Relaxed structures from a DFT study of interstitial Zn at the As core of the perfect 60° dislocation in GaAs (F-43m)

They can include metastable forms and reference structures, such as a clean host or a free molecule. Learned potentials proposed many of the starting structures, and made any amorphous part.

The defect in the dipole's cell (As288Ga288Zn), relaxed in r2SCAN:
577
Lattice="18.9511 -19.7375 -0.8986 22.6495 19.7375 0.508 0 0 16.0337" pbc="T T T"
As 24.841 -0.437 -0.218
As 23.032 -3.715 0.031
Ga 18.363 -2.885 0.03
Ga 25.336 -2.875 0.026
As 16.126 -3.76 0.127
As 20.638 -16.87 0.206
Ga 23.018 -16.035 0.198
As 23.188 -13.568 0.233
Ga 25.552 -12.774 0.245
As 25.609 -10.283 0.233
Ga 20.934 -9.46 0.228
As 20.885 -7 0.178
As 27.962 -6.928 0.213
Ga 16.285 -6.198 0.244
Ga 23.191 -6.179 0.153
As 30.341 -3.442 0.194
Ga 16.121 -16.037 0.267
As 16.276 -13.582 0.329
Ga 18.582 -12.747 0.267
As 18.63 -10.292 0.276
Ga 27.954 -9.447 0.272
Ga 30.303 -6 0.276
Ga 14.073 -9.47 0.394
As 14.021 -7.045 0.41
As 11.788 -10.277 0.517
Ga 32.874 -2.743 0.496
Ga 9.488 -6.287 0.629
Ga 11.686 -2.887 0.552
As 7.178 -7.016 0.721
As 9.491 -3.884 0.73
As 11.413 -0.457 0.725
As 40.406 -0.442 0.661
As 33.498 -0.32 0.741
Ga 35.906 0.445 0.693
As 36.459 2.868 0.838
Ga 5.158 -2.855 0.87
Ga 1.174 0.434 1.044
Ga 32.141 3.975 1.01
Ga 34.446 7.053 0.963
As 5.713 -0.443 1.066
Ga 8.188 0.338 1.082
As 8.833 2.759 1.107
As 29.905 3.117 1.144
As 32.135 6.364 1.062
Ga 11.357 3.532 1.212
As 11.308 6.048 1.223
Ga 27.572 7.088 1.241
Ga 29.828 10.308 1.166
Ga 13.66 6.922 1.326
As 13.661 9.442 1.276
As 27.535 9.509 1.256
Ga 25.325 13.586 1.339
Ga 25.457 3.745 1.414
As 18.419 6.157 1.41
As 25.325 6.192 1.353
Ga 20.723 6.984 1.405
As 20.673 9.444 1.377
Ga 16.005 10.266 1.351
Ga 22.975 10.28 1.351
As 23.022 12.735 1.379
As 16.063 12.754 1.356
Ga 18.421 13.552 1.397
As 25.492 16.037 1.416
As 16.298 2.824 1.468
As 23.225 2.858 1.509
Ga 18.585 3.696 1.498
As 18.612 16.016 1.458
Ga 20.984 16.858 1.464
As 14.714 -0.544 1.668
Ga 23.642 0.419 1.744
As 21.391 -0.444 1.776
As 28.285 -0.361 1.776
Ga 16.88 0.404 1.792
Ga 21.816 -2.886 2.008
As 19.544 -3.725 2.053
As 26.615 -3.662 2.074
Ga 28.956 -2.775 2.127
Ga 30.271 0.911 2.067
Ga 19.532 -16.027 2.217
Ga 22.04 -12.74 2.238
As 22.097 -10.275 2.234
Ga 24.427 -9.461 2.228
As 17.434 -7.02 2.247
As 24.397 -6.985 2.172
Ga 19.712 -6.178 2.175
Ga 26.722 -6.143 2.193
Ga 15.01 -2.947 2.153
As 17.195 -16.886 2.257
As 19.71 -13.57 2.263
Ga 15.182 -12.724 2.347
As 29.119 -10.324 2.295
Ga 17.491 -9.463 2.284
As 31.477 -6.896 2.311
As 15.203 -10.29 2.382
Ga 12.89 -6.262 2.442
Ga 10.641 -9.495 2.539
Ga 33.852 -6.128 2.455
As 12.806 -3.849 2.456
As 34.01 -3.642 2.506
As 10.618 -7.091 2.598
Ga 36.443 -2.866 2.568
As 36.957 -0.434 2.686
Ga 39.337 0.419 2.674
Ga 6.075 -6.203 2.752
As 6.156 -3.775 2.85
Ga 8.457 -3.086 2.802
Ga 12.751 0.278 2.828
Ga 32.567 0.733 2.787
Ga 35.462 3.795 2.861
As 35.541 6.217 2.944
As 2.248 -0.423 3.039
As 33.173 3.088 2.981
As 9.062 -0.731 3.122
Ga 4.629 0.421 3.051
As 5.2 2.85 3.093
Ga 7.649 3.611 3.114
Ga 31.002 7.126 3.089
As 30.971 9.529 3.146
As 12.622 2.739 3.212
Ga 28.766 3.912 3.167
As 7.759 6.104 3.154
As 28.724 6.319 3.228
Ga 10.137 6.885 3.231
As 24.118 9.456 3.346
Ga 12.489 10.31 3.26
Ga 26.398 10.309 3.276
As 26.427 12.743 3.325
As 26.607 2.914 3.424
Ga 14.995 3.588 3.412
As 14.874 6.088 3.352
As 21.893 6.16 3.414
Ga 17.202 6.947 3.4
Ga 24.169 7.008 3.362
As 17.176 9.428 3.363
Ga 19.505 10.253 3.381
As 19.565 12.72 3.398
Ga 21.893 13.557 3.394
Ga 24.418 16.882 3.435
As 19.788 2.851 3.53
Ga 22.055 3.705 3.498
As 22.084 16.015 3.458
Ga 27.058 0.497 3.729
As 18.006 -0.452 3.834
As 24.842 -0.436 3.793
Ga 20.238 0.412 3.771
As 23.033 -3.715 4.041
Ga 18.375 -2.897 4.047
Ga 25.336 -2.874 4.037
As 20.639 -16.866 4.211
Ga 23.022 -16.032 4.199
As 23.188 -13.565 4.24
As 25.609 -10.283 4.241
Ga 20.932 -9.456 4.236
As 20.884 -6.997 4.188
As 27.961 -6.929 4.221
Ga 23.19 -6.178 4.161
As 16.144 -3.775 4.175
As 30.339 -3.444 4.202
Ga 16.118 -16.034 4.272
As 16.275 -13.58 4.335
Ga 25.552 -12.775 4.253
Ga 18.579 -12.742 4.273
As 18.628 -10.288 4.283
Ga 27.954 -9.449 4.281
Ga 16.293 -6.205 4.262
Ga 30.301 -6.002 4.284
Ga 14.076 -9.479 4.406
As 14.029 -7.059 4.425
As 11.203 -0.615 4.415
As 11.787 -10.275 4.519
Ga 11.695 -3.003 4.467
Ga 32.87 -2.743 4.503
Ga 9.486 -6.352 4.64
As 7.172 -7.039 4.732
As 40.408 -0.44 4.668
As 33.49 -0.321 4.747
Ga 35.895 0.447 4.696
As 9.502 -3.968 4.754
As 36.456 2.869 4.844
Ga 5.166 -2.86 4.879
Ga 1.179 0.437 5.045
Ga 32.142 3.974 5.017
Ga 34.446 7.055 4.969
As 5.699 -0.442 5.062
Ga 8.123 0.335 5.082
As 8.809 2.74 5.133
As 32.135 6.363 5.069
As 29.906 3.114 5.152
Ga 11.349 3.409 5.243
As 11.317 5.974 5.245
Ga 27.569 7.081 5.25
Ga 29.821 10.29 5.174
Ga 13.651 6.902 5.33
As 13.657 9.427 5.282
As 27.529 9.501 5.265
Ga 25.329 13.586 5.345
Ga 25.457 3.744 5.423
As 18.404 6.13 5.415
As 25.322 6.189 5.362
Ga 20.709 6.97 5.411
As 20.668 9.433 5.384
Ga 16 10.259 5.357
Ga 22.973 10.275 5.358
As 16.06 12.749 5.363
As 23.025 12.732 5.386
Ga 18.418 13.549 5.404
As 25.497 16.037 5.422
As 14.44 -0.636 5.505
As 16.247 2.786 5.471
As 23.226 2.856 5.518
Ga 18.546 3.659 5.499
As 18.61 16.015 5.465
Ga 20.982 16.859 5.47
Ga 16.636 0.319 5.73
As 21.418 -0.449 5.805
As 28.286 -0.362 5.785
Ga 23.661 0.42 5.767
Ga 21.823 -2.893 6.024
As 19.551 -3.728 6.073
As 26.616 -3.664 6.083
Ga 28.957 -2.776 6.136
Ga 30.273 0.909 6.08
Ga 19.527 -16.021 6.219
Ga 22.036 -12.735 6.242
As 22.095 -10.271 6.241
Ga 24.426 -9.459 6.235
As 24.396 -6.984 6.18
Ga 19.715 -6.18 6.191
Ga 26.723 -6.145 6.202
Ga 14.978 -2.913 6.172
As 17.19 -16.883 6.262
As 19.706 -13.565 6.269
As 29.12 -10.335 6.3
Ga 17.492 -9.468 6.299
As 17.438 -7.026 6.265
As 31.475 -6.901 6.317
Ga 15.184 -12.731 6.357
As 15.205 -10.299 6.393
Ga 12.877 -6.267 6.444
Ga 33.85 -6.131 6.461
As 12.786 -3.861 6.45
As 34.005 -3.644 6.512
Ga 10.642 -9.519 6.552
As 10.618 -7.122 6.615
Ga 36.436 -2.867 6.572
As 36.943 -0.434 6.687
Ga 39.316 0.424 6.667
Ga 6.075 -6.208 6.759
Ga 8.466 -3.096 6.796
Ga 32.57 0.732 6.799
As 6.161 -3.777 6.857
Ga 35.463 3.794 6.869
As 2.251 -0.419 7.041
As 33.174 3.087 6.99
As 35.54 6.217 6.951
As 9.064 -0.732 7.104
Ga 4.634 0.43 7.059
As 5.194 2.858 7.102
Ga 7.642 3.616 7.133
Ga 31 7.118 7.097
Ga 28.767 3.907 7.175
As 7.758 6.105 7.164
As 28.722 6.314 7.236
Ga 10.142 6.869 7.229
As 30.968 9.518 7.155
As 12.675 2.657 7.285
Ga 12.488 10.303 7.265
Ga 26.395 10.305 7.284
As 26.426 12.74 7.332
Ga 13.194 0.168 7.401
As 26.608 2.91 7.432
Ga 14.985 3.613 7.42
As 14.879 6.103 7.36
As 21.886 6.152 7.42
Ga 17.207 6.95 7.404
Ga 24.163 7.003 7.369
As 17.178 9.43 7.369
As 24.114 9.452 7.354
Ga 19.506 10.254 7.387
As 19.566 12.721 7.404
Ga 21.895 13.557 7.398
Ga 24.419 16.885 7.438
As 19.771 2.844 7.53
Ga 22.044 3.695 7.502
As 22.085 16.016 7.462
Ga 20.178 0.399 7.747
Ga 27.066 0.496 7.742
As 17.925 -0.464 7.764
As 24.853 -0.439 7.809
Ga 25.341 -2.877 8.048
As 23.039 -3.719 8.055
Ga 18.358 -2.893 8.055
As 20.628 -16.865 8.212
Ga 23.008 -16.019 8.201
As 23.183 -13.556 8.244
As 25.608 -10.28 8.248
Ga 20.932 -9.46 8.249
As 20.886 -7.001 8.201
As 27.963 -6.933 8.228
Ga 23.193 -6.181 8.173
As 16.128 -3.779 8.167
As 30.341 -3.445 8.21
Ga 16.119 -16.035 8.284
Ga 25.549 -12.769 8.259
Ga 18.58 -12.746 8.286
As 18.628 -10.293 8.297
Ga 27.957 -9.455 8.286
Ga 16.284 -6.211 8.273
Ga 30.303 -6.004 8.291
As 16.274 -13.58 8.35
Ga 14.075 -9.488 8.415
As 14.023 -7.069 8.425
As 11.161 -0.64 8.412
As 11.788 -10.288 8.533
Ga 11.652 -3.022 8.452
Ga 32.873 -2.744 8.512
Ga 9.475 -6.372 8.645
As 7.162 -7.051 8.74
As 40.375 -0.44 8.658
Ga 35.903 0.446 8.709
As 9.474 -3.988 8.762
As 33.496 -0.321 8.758
Ga 5.156 -2.862 8.88
As 36.457 2.87 8.854
Ga 1.127 0.445 9.019
Ga 32.142 3.97 9.026
Ga 34.447 7.045 8.98
As 5.685 -0.444 9.067
Ga 8.124 0.33 9.068
As 8.815 2.738 9.141
As 32.134 6.358 9.077
As 29.907 3.11 9.161
Ga 11.358 3.425 9.24
Ga 29.815 10.279 9.18
As 11.318 5.98 9.257
Ga 13.654 6.906 9.338
Ga 27.565 7.075 9.256
As 13.657 9.429 9.291
As 27.523 9.494 9.273
Ga 25.452 3.739 9.428
As 18.408 6.14 9.424
As 25.318 6.184 9.369
Ga 20.713 6.973 9.419
As 20.668 9.435 9.391
Ga 16.001 10.259 9.363
Ga 22.972 10.275 9.366
As 16.058 12.749 9.369
As 23.022 12.731 9.393
Ga 18.415 13.548 9.409
Ga 25.326 13.582 9.351
As 25.49 16.033 9.425
As 16.26 2.815 9.476
As 23.219 2.853 9.522
Ga 18.561 3.672 9.509
As 18.603 16.013 9.468
Ga 20.972 16.856 9.469
As 14.461 -0.56 9.599
Ga 16.697 0.365 9.711
As 21.387 -0.451 9.788
As 28.292 -0.364 9.796
Ga 23.639 0.415 9.762
Ga 21.815 -2.891 10.028
As 19.541 -3.728 10.076
As 26.62 -3.665 10.092
Ga 14.953 -2.937 10.142
Ga 28.961 -2.778 10.146
Ga 30.277 0.908 10.092
Ga 19.53 -16.03 10.231
Ga 24.427 -9.462 10.245
As 24.399 -6.986 10.19
Ga 19.711 -6.181 10.198
Ga 26.724 -6.145 10.208
As 17.193 -16.888 10.273
As 19.709 -13.572 10.28
Ga 22.038 -12.741 10.256
As 22.097 -10.277 10.252
As 29.12 -10.335 10.309
Ga 17.49 -9.469 10.309
As 17.432 -7.026 10.275
As 31.477 -6.899 10.326
Ga 15.181 -12.724 10.372
As 15.199 -10.288 10.412
Ga 12.879 -6.286 10.445
As 12.765 -3.875 10.43
Ga 33.852 -6.131 10.47
As 34.009 -3.644 10.522
Ga 10.64 -9.523 10.56
As 10.614 -7.125 10.623
Ga 36.442 -2.867 10.583
As 36.956 -0.435 10.701
Ga 39.335 0.418 10.689
Ga 6.067 -6.216 10.766
Ga 8.444 -3.111 10.797
Ga 32.574 0.733 10.81
As 6.141 -3.784 10.863
Ga 35.464 3.794 10.881
As 2.164 -0.42 11.012
Ga 4.498 0.456 10.985
As 33.175 3.089 11.001
As 35.54 6.217 10.965
As 8.943 -0.72 11.141
As 5.177 2.859 11.095
Ga 7.635 3.619 11.134
Ga 30.999 7.114 11.105
Ga 28.765 3.905 11.182
As 7.751 6.108 11.168
As 28.721 6.311 11.243
Ga 10.136 6.869 11.239
As 30.966 9.514 11.162
As 12.682 2.734 11.32
Ga 12.488 10.305 11.274
Ga 26.393 10.302 11.293
As 26.419 12.737 11.34
As 26.605 2.909 11.439
Ga 15.024 3.638 11.444
As 14.886 6.118 11.371
As 21.888 6.153 11.429
Ga 17.215 6.959 11.415
Ga 24.165 7.002 11.377
As 17.179 9.435 11.378
As 24.112 9.451 11.362
Ga 19.507 10.256 11.395
As 19.562 12.721 11.411
Ga 21.888 13.555 11.404
Ga 24.395 16.877 11.434
Ga 13.275 0.329 11.497
As 19.779 2.849 11.54
Ga 22.051 3.697 11.51
As 22.068 16.012 11.464
Ga 20.185 0.404 11.748
Ga 27.059 0.494 11.744
As 17.928 -0.454 11.767
As 24.843 -0.441 11.806
As 23.035 -3.718 12.057
Ga 18.356 -2.887 12.057
Ga 25.338 -2.878 12.052
As 20.635 -16.87 12.227
Ga 23.013 -16.037 12.216
As 20.886 -7.001 12.206
As 27.963 -6.927 12.235
Ga 23.192 -6.181 12.179
As 16.116 -3.76 12.157
As 30.343 -3.444 12.22
As 11.197 -0.73 12.162
Ga 16.121 -16.038 12.293
As 23.187 -13.569 12.256
Ga 25.549 -12.773 12.271
Ga 18.583 -12.749 12.294
As 18.63 -10.296 12.304
As 25.609 -10.282 12.257
Ga 20.934 -9.461 12.256
Ga 27.953 -9.444 12.29
Ga 16.276 -6.201 12.276
Ga 30.304 -6.001 12.3
As 16.276 -13.584 12.357
Ga 14.068 -9.462 12.434
As 11.786 -10.277 12.547
As 14.008 -7.034 12.456
Ga 11.65 -3.117 12.464
Ga 32.875 -2.744 12.522
As 7.153 -7.057 12.748
Ga 9.467 -6.378 12.653
As 40.404 -0.443 12.685
Ga 35.906 0.444 12.719
As 9.443 -3.993 12.771
As 33.498 -0.321 12.768
Ga 5.12 -2.872 12.88
As 36.459 2.867 12.864
As 5.47 -0.425 12.984
Ga 7.801 0.359 13.009
Ga 32.141 3.974 13.036
Ga 34.446 7.052 12.992
Ga 1.172 0.436 13.065
As 8.769 2.705 13.139
As 32.134 6.364 13.088
As 29.905 3.115 13.171
Ga 29.814 10.276 13.187
Ga 11.371 3.435 13.3
As 11.31 5.989 13.273
Ga 27.565 7.074 13.264
As 13.657 9.432 13.3
As 27.521 9.492 13.281
Ga 25.454 3.739 13.437
As 18.415 6.148 13.434
As 25.318 6.184 13.377
Ga 13.656 6.908 13.354
Ga 20.719 6.977 13.429
As 20.669 9.438 13.4
Ga 16.002 10.262 13.374
Ga 22.971 10.274 13.374
As 23.014 12.729 13.4
As 16.06 12.751 13.379
Ga 18.419 13.55 13.42
Ga 25.314 13.579 13.358
As 25.461 16.029 13.427
As 16.28 2.83 13.496
As 23.223 2.854 13.531
Ga 18.58 3.683 13.521
As 18.61 16.015 13.481
Ga 20.982 16.857 13.486
As 14.48 -0.532 13.62
Ga 16.723 0.383 13.726
As 21.395 -0.449 13.789
As 28.286 -0.361 13.802
Ga 23.645 0.417 13.766
Ga 21.815 -2.89 14.031
As 19.54 -3.724 14.078
As 26.617 -3.664 14.1
Ga 14.954 -2.934 14.14
Ga 30.273 0.91 14.097
Ga 19.533 -16.031 14.243
As 24.398 -6.985 14.198
Ga 19.711 -6.179 14.202
Ga 26.724 -6.145 14.218
Ga 28.958 -2.776 14.153
As 17.196 -16.888 14.283
As 19.711 -13.573 14.289
Ga 22.041 -12.743 14.263
As 22.098 -10.278 14.26
As 29.115 -10.313 14.312
Ga 17.492 -9.466 14.312
Ga 24.428 -9.461 14.253
As 17.433 -7.022 14.273
As 31.478 -6.895 14.335
Ga 15.183 -12.727 14.375
As 15.204 -10.292 14.412
Ga 12.861 -6.216 14.481
Ga 33.854 -6.129 14.48
As 12.742 -3.781 14.513
As 34.011 -3.643 14.532
Zn 10.77 -0.323 14.454
Ga 10.643 -9.501 14.574
As 10.612 -7.097 14.64
Ga 36.444 -2.867 14.594
As 36.958 -0.435 14.711
Ga 39.337 0.417 14.7
Ga 6.037 -6.243 14.773
Ga 8.363 -3.127 14.796
Ga 32.571 0.732 14.816
As 6.081 -3.826 14.862
Ga 35.464 3.793 14.889
As 8.512 -0.738 14.978
As 33.174 3.088 15.008
As 35.541 6.216 14.972
As 2.24 -0.422 15.066
Ga 4.619 0.426 15.102
As 5.188 2.853 15.118
Ga 7.631 3.609 15.141
Ga 31.001 7.126 15.116
Ga 28.765 3.912 15.192
As 7.753 6.104 15.177
Ga 10.124 6.905 15.24
As 30.97 9.529 15.173
As 12.713 2.694 15.343
As 28.723 6.319 15.253
Ga 12.49 10.311 15.283
Ga 26.384 10.289 15.302
As 26.395 12.718 15.348
As 26.606 2.913 15.449
As 14.896 6.127 15.383
As 21.888 6.154 15.439
Ga 17.222 6.969 15.425
Ga 24.164 6.999 15.387
As 17.184 9.444 15.387
As 24.106 9.445 15.372
Ga 19.512 10.262 15.405
As 19.568 12.726 15.422
Ga 21.895 13.56 15.417
Ga 15.022 3.645 15.453
Ga 22.055 3.699 15.521
As 22.083 16.017 15.481
Ga 24.416 16.882 15.461
As 19.786 2.851 15.553
Ga 13.44 0.234 15.659
As 17.949 -0.447 15.786
Ga 20.201 0.405 15.752
Ga 27.057 0.497 15.753
